First-principles data

compound; space group; system; experiment; theory; result
CrMnCl6; R3; -; -; rev-vdW-DF2; "density 3.017 g/cm³; mean distance to the nearest neighbour 2.342 Å; lattice constant a 5.962 Å; lattice constant c 17.14 Å; mean distance from the Mn site to its 6 nearest neighbours 2.370 Å"
half-Heusler NiMnSb; F-43m; -1.2% uniaxial strain along [001]; unstrained NiMnSb (C1_b half-Heusler, F-43m): density 7530 kg/m³; PBEsol; "density 7.979 g/cm³; mean distance to the nearest neighbour 2.515 Å; shortest distance from Mn to its first shell of neighbours 2.515 Å; longest distance from Mn to its first shell of neighbours 2.515 Å; mean transverse strain 0.410 %"
AlBSb2; P-4m2; -; -; PBEsol; "density 5.004 g/cm³; mean distance to the nearest neighbour 2.417 Å; lattice constant a 3.984 Å; lattice constant c 5.882 Å; mean distance from the Sb site to its 4 nearest neighbours 2.482 Å"
SrGeAs2; P3m1; -; -; PBE+D3(BJ); "density 4.132 g/cm³; mean distance to the nearest neighbour 2.543 Å; lattice constant a 4.239 Å; lattice constant c 8.007 Å; mean distance from the Sr site to its 3 nearest neighbours 2.884 Å"